Simulation summary

Crystal & Symmetry & Case & Theory & Remark & Highest Γ-point phonon frequency [cm^-1] \\
\hline
Al1 Hg1 Y2 & P4/mmm & - & r2SCAN & without LO-TO splitting & 238 \\
C$_{14}$H$_{8}$ClNO$_{2}$ & P2$_{1}$2$_{1}$2$_{1}$ & 4.5 GPa & r2SCAN+D3(BJ) & without LO-TO splitting & 3273 \\